DFT results

## Ga diffusion along the Σ3 (111)[1-10] symmetric tilt grain boundary in fcc Cu
r2SCAN results
remark: this method missed its lab check
ΔE for moving the solute from its most stable bulk Cu site to the segregation site (negative = downhill): 0.00 eV

## MoN (space group Pnma), C hopping between interstitial positions, stable configuration: substitutional C on the N sublattice plus the ejected N atom
PBEsol on rescaled r²SCAN geometries results
remark: not checked against measurements; a lower path may have been missed; reaching this path from the most stable site may cost more
migration barrier for 3D diffusion without ZPE correction: 4.00 eV
migration energy Em for three-dimensional diffusion including r2SCAN ZPE: 3.98 eV